First-principles data

compound	space group	case	method	remark	result
CH$_{3}$CNCH$_{2}$(ads) → CH$_{2}$CNCH$_{2}$(ads) + H(ads) on RhAl(110) with mixed Al/Rh termination	-	-	rev-vdW-DF2	-	stretched C-H bond length in the TS geometry (bond breaking) 1.55 Å; rigid-slab imaginary frequency at the first-order saddle point, given as a positive number 738 1/cm; net Bader charge of the adsorbate at the transition state -1.21 e; zero-point energy contribution to the forward activation barrier -0.13 eV
clean TiN(100) surface	-	reaction WCl5 → WCl4* + Cl* at a full inhibitor layer of aniline (bound by aniline → C6H6N* + ½ H2; 4.5 per nm²), 1.78 nm² cell, gas at 10 Pa	transition-state theory on r2SCAN+rVV10	not checked against measurements; from a constrained structure, not a true saddle; its electronic state is in doubt; the adsorbed precursor is ionized, so this holds only at about one per cell; the top may be a constrained point on the way into the layer; with estimated vibrations	log10 of the prefactor of the reaction from the adsorbed state in s⁻¹ at 400 °C 12.2; log10 of the forward rate constant from the adsorbed state (s⁻¹) at 400 °C 0.4
hydroxylated monoclinic HfO$_{2}$($\bar{1}$11) with 2.3×10¹⁴ cm⁻² terminal and 2.3×10¹⁴ cm⁻² bridging OH groups	-	reaction O-H* + TiCl4 → O-TiCl3* + HCl (first ligand exchange), 1.31 nm² cell	HSE06-D3(BJ)//r2SCAN+rVV10	r2SCAN+rVV10 missed its lab check on barriers; a lower path may exist	transition-state energy relative to the adsorbed state 0.40 eV; E$_{TS}$ − E(separated reactants) -1.71 eV; ΔE‡_rev (adsorbed products) 0.77 eV
thermally activated ALD of ruthenium on Ru(0001) using Ru(C5H5)(CO)2(CH3)/O$_{3}$/H$_{2}$ cycles	-	doses: 10 Pa for 2 s then 100 Pa for 10 s then 100 Pa for 10 s, with 5 s purges	a mean-field microkinetic model on rev-vdW-DF2 (worse than guessing on published processes)	this model missed its lab check; the model has no sink for the precursor's carbon, so any that stays limits growth; no growth of Ru, with solid RuO2 favoured; that may be false, as this functional puts deposition too far uphill	net Ru growth per cycle at 100 °C 0.00 atoms/nm²
Nb3B3C	Cmcm	r2SCAN structure, axes c < a < b	PBEsol + Boltzmann transport with a constant mean free path	the same calculation in r2SCAN missed its lab check; so anisotropic that a polycrystal's value can lie far from the mean	ordinary R$_{H}$ (B ∥ a, B → 0, 295 K) -4.58 ×10⁻¹⁰ m³/C; ordinary R$_{H}$ (B ∥ b, B → 0, 295 K) -1.10 ×10⁻¹⁰ m³/C; R$_{H}$ (ordinary, B → 0, B ∥ c, T = 295 K, negative if electron-like) -4.24 ×10⁻¹⁰ m³/C; directionally averaged low-field Hall coefficient R$_{0}$ at T = 295 K -3.31 ×10⁻¹⁰ m³/C
fluorine incorporated in place of oxygen in the amorphous In$_{2}$O$_{3}$ network	-	at an O site originally bonded to In at 2.10 Å, In at 2.18 Å, In at 2.21 Å, In at 2.22 Å, Fermi level at the conduction band minimum, against ½F2 and ½O2	DD-PBE0	a learned potential made the glass; not checked against measurements; one site in one model; includes a lasting rearrangement of the glass	E$_{form}$, charge state -1 0.48 eV
NiAs-type scandium monotelluride	-	r2SCAN structure	r2SCAN with spin–orbit coupling	without dispersion, so weakly bound layers or chains may lie too far apart	average carrier speed at the Fermi level 3.97 ×10⁵ m/s
aqueous conversion of [In(C6H4N3)(H2O)6]²⁺ (pentagonal bipyramidal, singlet, ligand bound by 1 ring N) to [In(C6H5N3)(OH)(H2O)4]²⁺ (octahedral, singlet, ligand bound by 1 ring N, protonated at ring N)	-	balanced by liquid water; ligand, in any protonation state: benzotriazole	ωB97M-V/SMD//B3LYP-D4 with no outer waters	not checked against measurements	standard Gibbs energy change (ΔG°, 25 °C) -21.1 kJ mol⁻¹
Si$_{2}$N$_{2}$O in the amorphous state	-	reaction Si-O + H2 → Si-H + H-O of one molecule with one Si-O bond, at one 1.64 Å bond picked as typical, with the attacked Si bonded to 1 O and 3 N, and the leaving O to 2 Si at an angle of 157° to the bond, in the product	r2SCAN+rVV10	a learned potential made the glass	r(Si_attacked–O_leaving) 2.30 Å; Si···H separation of the attacked centre and the guest molecule's attacking atom 1.47 Å; internuclear distance r between the attacking and transferred H atoms of the molecule 2.63 Å; distance d(O–H) between the leaving and transferred atoms 0.97 Å
InGaZnO4	P2/m	Al on Zn's site next to interstitial O, Ga and Zn ordered in rows, charge 0, spin 1/2, about C1 symmetry, nucleus: Ga with 4 O at 1.82 to 1.91 Å, 3.43 Å from the atom with the most spin	HSE06 hybrid DFT	this charge is never the stable one; the isotropic part lacks core polarization	⁶⁹Ga principal hyperfine coupling constant (smallest in magnitude) -34.4 MHz; ⁶⁹Ga principal hyperfine coupling constant (second largest in magnitude) -44.1 MHz; principal value of A(⁶⁹Ga) with the greatest magnitude -44.6 MHz
(CH$_{3}$)$_{3}$CN(ads) on Si-terminated t-MoSi$_{2}$(112) with preadsorbed Si (16.9 nm⁻²)	-	1.24 nm² cell	rev-vdW-DF2	the surface itself rearranges; the layer rearranges into a lower form than its reference	d(N_ads–Si_surf), shortest 1.78 Å; d$_{max}$(C-C) within the adsorbate 1.54 Å; carbon–nitrogen bond length in the adsorbate 1.52 Å
C at an asymmetric GB (Σ75, misorientation angle 52.2°, planes (3 $\bar{4}$ 0)/(2 $\bar{1}$1 10)) in W (bcc)	-	lowest arrangement found, 2.66 solute atoms per nm²	LAK + Landauer transport	the same calculation in r2SCAN missed its lab check on pure metals' clean boundaries	Δγ$_{GB}$ (specific resistance change from the clean GB) -0.096 fΩ m²; resistance–area product (RA) 1.91 fΩ m²; electron reflection coefficient R (mean), (3 $\bar{4}$ 0) side incidence 57.6 %; electron reflection coefficient R (mean), (2 $\bar{1}$1 10) side incidence 57.4 %; ballistic Landauer conductance per unit area 0.3012 ×10¹⁵ S/m²